Pd₆Sb₄Sr (P6̄m2), neutral point defect Pd_Sb (9-fold site), 33 atoms per supercell / vdW-DF-cx / near-Fermi-level density of states (DOS, window half-width ≈ 0.4 eV): 0.544 states/eV per atom
AlMnSi(110) surface (I4mm), film 4.2 angstroms in thickness / rVV10 / surface energy σ: 1.73 J m⁻²
La₂O₆PbSn (R3), point defect P_O (3-fold site), sublattice concentration 1/24 / vdW-DF-C09 / net magnetic moment of the simulation cell (spin only): 1 Bohr magnetons / largest local spin magnetic moment μ_spin: 0.457 Bohr magnetons
Co₄FePd₄ (C2/m) / r2SCAN meta-GGA / near-Fermi-level density of states (DOS, window half-width ≈ 0.4 eV): 0.660 states/eV per atom / spin polarisation of the electronic states near the Fermi level: -66.73 % / largest local spin magnetic moment μ_spin: 3.295 Bohr magnetons
SnGe2SiS8 (P2) / MS1 / formation energy from the elements: -0.44 eV/atom
La3Rh18Ga2Si10 (C2), far pair / DFT (PBEsol) / near-Fermi-level density of states (DOS, window half-width ≈ 0.4 eV): 0.386 states/eV per atom / pair interaction energy (negative = attractive): 0.050 eV
NaAuO₂ (sodium aurate) (P2₁/m), point defect Li_Na, sublattice concentration 1/8 / DFT (PBEsol) / unit-cell parameter a: 3.559 Å / lattice parameter b: 5.871 Å / c: 5.858 Å / mean dopant–neighbour distance over the 6 closest atoms: 2.397 Å / relative change in volume per atom: -1.948 %
VCoGe (F-43m) / DD-r2SCANH / computed maximum bandgap in the neighbourhood of the Fermi energy: 1.175 eV / computed E_LUMO − E_HOMO: 1.175 eV